DFT results

HgZn3SSe3 in Cm, -1.2% biaxial strain in the (001) plane
functional: Stillinger-Weber (force field)
average volume per atom: 23 Å³/atom

Rh₃Au in Pm3̄m, cubic
functional: DFT-r2SCAN
lowest optical-branch frequency at the BZ center (negative for an imaginary mode): 130.3 cm^-1